Simulation summary

Cd$_{3}$PCl$_{3}$ in Pm, monoclinic; DFT (PBEsol); hole mass (harmonic mean over directions): 0.334 m_e; shear modulus (Hill average): 7.01 GPa; Young's modulus (Hill average): 18.59 GPa; Poisson's ratio (Hill average): 0.325; longitudinal speed of sound in a polycrystal: 2.691 km/s
Ag$_{2}$Au$_{2}$CaBa in P-3m1, trigonal, under an applied pressure of 8 GPa; HSE06 hybrid DFT; density of states within about 0.2 eV of the Fermi level: 0.276 states/eV per atom
rhombohedral Rb2KAu3Sb2 in R-3m, P = 2 GPa; DFT (PBEsol) (remark: without LO-TO splitting); top optical phonon: 197 cm-1
WV3C4 in Pmm2; DFT (PBEsol); density of states within about 0.2 eV of the Fermi level: 0.917 states/eV per atom; shear modulus (Hill average): 171.2 GPa; Young's modulus (Hill average): 436.1 GPa; Poisson's ratio (Hill average): 0.274; longitudinal speed of sound in a polycrystal: 8.022 km/s; transverse speed of sound in a polycrystal: 4.477 km/s
MgIn2Te4 in P-42m; PET-MAD-S 1.6 (machine-learned potential); volume: 35.9 Å³/atom
Mg$_{3}$HgTe$_{3}$Se in R3m, rhombohedral; PBEsol+D3(BJ); computed band gap: 1.08 eV
Ba2LaTaO6 in C2/m; r2SCAN meta-GGA (remark: without LO-TO splitting); top optical phonon: 784 cm-1
Ta8NiSi3 in P422; DFT (PBEsol); density of states within about 0.4 eV of the Fermi level: 0.638 states/eV per atom; shear modulus (Hill average): 132.5 GPa; Young's modulus (Hill average): 333.1 GPa; elastic constant C11: 381.7 GPa; elastic constant C12: 162.8 GPa; elastic constant C13: 143.6 GPa
CuPd$_{4}$ in I4/mmm, tetragonal; MACE-MPA-0 (machine-learned potential); volume: 14.9 Å³/atom
La$_{2}$OTe$_{2}$ in Ibam, orthorhombic; MACE-MPA-0 (machine-learned potential); shear modulus (Hill average): 20.42 GPa; Young's modulus (Hill average): 54.62 GPa; Poisson's ratio (Hill average): 0.338; longitudinal speed of sound in a polycrystal: 3.594 km/s; transverse speed of sound in a polycrystal: 1.779 km/s; elastic Debye temperature: 195.2 K
PdYSi$_{2}$ in R-3m, rhombohedral, constrained to the YPdGe$_{2}$ lattice; DFT (PBEsol); resistivity from phonons at 300 K (in the basal plane): 25.64 μΩ cm; resistivity from phonons at 300 K (along c): 28.73 μΩ cm; electron-phonon coupling constant λ: 0.547; electrons' mean free path at 300 K: 6.487 nm
CaMgAgLa in F-43m; DFT (PBEsol) (remark: without LO-TO splitting); top optical phonon: 210 cm-1